With rev-vdW-DF2//r2SCAN+rVV10, we obtain for the reaction [C4H9S]* + HfCp(NMe2)3 → NMe2* + [C4H9S]Hf(C5H5)(NMe2)2 (HfCp(NMe2)3 = (cyclopentadienyl)tris(dimethylamido)hafnium) at a full inhibitor layer of butanethiol (bound by BuSH → C4H9S* + ½ H2; 5.7 per nm²), less one molecule per cell, on Ru(0001) (clean surface) (cell footprint 1.57 nm²) (remark: not checked against measurements; from a constrained structure, not a true saddle) an energy of the transition state with respect to the separated reactants of 4.75 eV and an E<sub>TS</sub> − E<sub>IS</sub>, with the adsorbed state as initial state (IS) of 5.35 eV.

Calculations on dissociative ionization of gas-phase RhF<sub>2</sub> by electron impact to give RhF⁺ + F + 2e⁻ with PBE0-D3(BJ)//ωB97X-D3(BJ) (remark: not checked against measurements) yield a reaction threshold energy from thermochemistry at 0 K of 13.46 eV.

With r2SCAN+rVV10, we obtain for Ge-doped polar orthorhombic (Pca2_1) Hf<sub>0.5</sub>Zr<sub>0.5</sub>O<sub>2</sub> with Ge on 6.25% of the cation sites and uncompensated vacancies on 1.56% of the O sites (fully relaxed, single Hf<sub>15</sub>Zr<sub>15</sub>Ge<sub>2</sub>O<sub>63</sub> SQS) a CN_eff(Ge) of 4.1, an average bond length l<sub>av</sub> of Ge of 1.952 Å, a CN_eff(Hf) of 6.6, an average bond length l<sub>av</sub> of Hf of 2.125 Å, a CN_eff(Zr) of 6.5 and an average bond length l<sub>av</sub> of Zr of 2.137 Å.

Calculations on an O atom (neighbours Ga at 1.89 Å (which has 4 O), Zn at 1.99 Å (4 O), In at 2.07 Å (5 O), Zn at 2.29 Å (5 O)) in amorphous multicomponent oxide with In, Ga and Zn cations in a mole ratio of 1:1:2 (pristine structure from quench run 1) with LAK ΔSCF on r2SCAN geometries (remark: not checked against measurements; a learned potential made the glass) yield an O 1s core-level binding energy shift relative to the O average in the defect-free film of 0.16 eV.

Calculations on C at an interstitial site (C<sub>i</sub>) in beta-Ga<sub>2</sub>O<sub>3</sub> (C2/m) (charge 0, at a 3-fold site of O, C1 symmetry, local vibrational mode: the highest of 2, mainly a stretch of O-C) with r2SCAN meta-GGA (remark: its lab check passed, but had no case like this) yield a harmonic vibrational frequency shift on substituting ¹³C for the defect's ¹²C of -33.8 1/cm and a ¹⁶O → ¹⁸O isotope shift of the harmonic frequency for an O atom 1.25 Å from the defect C atom of -37.5 1/cm.

Calculations on an O atom (bonded to 3 Ga; 2.64 Å from the defect) at an O vacancy holding two H (charge 0; as two H on metals; the missing O was bonded to 1 In and 2 Ga; nearest metals Ga at 1.8 Å, In at 2.2 Å, Ga at 2.5 Å, Ga at 2.9 Å and Ga at 3.5 Å) in indium gallium oxide (amorphous, 3 In per 1 Ga) with LAK on r2SCAN geometries (remark: such values missed their lab check; a learned potential made the glass) yield a ¹⁷O C_Q of 5.71 MHz.

With r2SCAN meta-GGA, we obtain for a Si dangling bond with three C neighbors and an added H atom near the 4H-SiC(11-20)/SiO<sub>2</sub> interface (Δz = 0.8 Å into 4H-SiC from interface 1) (remark: one site in one model; a lower structure may be missing; the same calculation in HSE06 missed its lab check) a binding energy (positive if bound) relative to interstitial H 6.8 Å into the 4H-SiC (Fermi level at the VBM of 4H-SiC) of 1.48 eV, a binding energy (positive if bound) relative to interstitial H 6.8 Å into the 4H-SiC (Fermi level at mid-gap of 4H-SiC) of 3.90 eV and a binding energy (positive if bound) relative to interstitial H 6.8 Å into the 4H-SiC (Fermi level at the CBM of 4H-SiC) of 2.61 eV.

Calculations on the etch step *ReF + *F → ReF2(g) (the Re is an adatom, and takes F from the terrace) on Re(0001) with a terrace F density of 1.0 per nm² (simulation cell with a 1.05 nm² cross-section parallel to the surface) with r2SCAN+rVV10 yield a net Bader charge on the reacting F atom at the saddle point of -0.70 e.